{"compound": "TiIn2AlO6", "space_group": "#146", "system": "(0001) biaxial strain, ε∥ = +2%, ε⊥ = 0", "method": "r2SCAN-L", "electronic density of states near the Fermi level (within about 0.2 eV) [states/eV per atom]": 0.450, "spin polarisation near the Fermi level [%]": 93.00, "maximum local spin moment [Bohr magnetons]": 0.747}
{"compound": "Zr2CrMnCo2", "space_group": "#63", "system": "(100) biaxial strain, ε = -3%", "method": "DFT (PBEsol)", "a-axis lattice constant [Å]": 5.119, "unit-cell parameter b [Å]": 8.229, "lattice constant c [Å]": 7.551, "crystallographic density Dx [g cm⁻³]": 8.505, "mean nearest-neighbour (NN) spacing [Å]": 2.482, "distance from chromium to the closest atom in its first coordination shell [Å]": 2.315}
{"compound": "VSn2S4Se2", "space_group": "C2/m", "method": "rVV10", "ΔEf [eV per atom]": -0.50}
{"compound": "Sn6H16O4P2", "space_group": "#2", "system": "(100) biaxial strain, ε = -0.75%", "method": "r2SCAN+D3(BJ)", "average volume per atom [Å^3/atom]": 15.2}
{"compound": "body-centered cubic tin", "system": "at a pressure of 1.5 GPa", "method": "mBEEF", "electronic density of states near the Fermi level (within about 0.2 eV) [states/eV per atom]": 0.528, "Fermi-surface average of vF [10⁵ m/s]": 16.18}
{"compound": "La4CuO7", "space_group": "C2/m", "system": "at 5 GPa", "method": "DFT (PBEsol)", "average volume per atom [Å^3/atom]": 14.3}
{"compound": "Sc2InN", "space_group": "#166", "method": "MACE-MPA-0 (machine-learned potential)", "average volume per atom [Å^3/atom]": 17.3}
{"compound": "Sc2Ti2PSb", "space_group": "I4mm", "method": "vdW-DF3-opt2", "electronic density of states near the Fermi level (within about 0.2 eV) [states/eV per atom]": 1.062}